Computed values

Calculations on a thin (0001)-oriented layer of Pt-In compound Pt2In3 (about 11 Å thick, with gallium in place of the outermost indium) with OFR2 (remark: doubtful) yield a work function of 4.75 eV.
Calculations on TeOSe (space group P2_1/m, #11) with HSE06+D3 yield a volume of 21.4 Å³/atom.
Calculations on the Nb-Pd-Pt compound Nb4Pd9Pt3 (space group Cm, #8) with r²SCAN yield a density of states within about 0.4 eV of the Fermi level of 0.513 states/eV per atom and an energy of mixing from NbPt3 and NbPd3 in the Pmmn structure of -30.78 meV/atom.
With HSE, we obtain for the (010) surface of Au2Al (space group Cmc21) (4.4 Å film) a density of states within about 0.2 eV of the Fermi level of 0.256 states/eV per atom.
Calculations on a (010)-oriented surface of W-Mo-Ir-Ag compound WMoIrAg (space group Pmm2, #25) (slab thickness = 6.7 Å) with v2-sregTM yield a density of states within about 0.2 eV of the Fermi level of 0.744 states/eV per atom.
Calculations on Fe5Co3B8 (iron cobalt boride) (space group Pmm2, #25) with r²SCAN (remark: doubtful: it includes the strain energy of another functional's geometry) yield a formation energy of -0.23 eV/atom.
Calculations on a neutral Mo antisite on the Ga site in MoMnGaC (molybdenum manganese gallium carbide) (space group P6_3mc, #186) (32-atom supercell) with MS-PBEl yield a density of states within about 0.4 eV of the Fermi level of 0.527 states/eV per atom, a spin polarisation near the Fermi level of -9.66 %, a net spin moment of the cell of 17.65 μB and a largest spin moment on one atom of 2.556 μB.
Calculations on a (10-10)-oriented surface of InTeS2 (space group R-3m, #166) (slab thickness = 6.5 Å) with optB86b-vdW yield a work function of 5.18 eV.